a T-phase (P42/nmc) Hf0.5Zr0.5O2 (100) film with 8 layers of metal ions and vacuum on both sides (indexed with a = 3.6 Å, b = 3.6 Å, c = 5.2 Å, alternating Hf/Zr layers, coverage of 1 HCl per 37 Å² surface cell on each side) was studied in r²SCAN+rVV10 (remark: not checked against measurements), where its mean bond length of Cl bound to 1 cation (at the surface) equals 2.41 Å, its mean Bader charge of Cl bound to 1 cation (at the surface) equals -0.68 e, its mean bond length of O bound to 3 cations (at the surface) equals 2.09 Å, its mean Bader charge of O bound to 3 cations (at the surface) equals -1.30 e, its mean bond length of OH bound to 2 cations (at the surface) equals 2.21 Å and its mean Bader charge of OH bound to 2 cations (at the surface) equals -0.71 e.